Ba4OS3 (Pm-3m) | MACE-MPA-0 (machine-learned potential) (remark: doubtful: the cell and its end members may not have kept one structure) | mixing energy relative to BaO and BaS in the Fm-3m structure: 125.5 meV/atom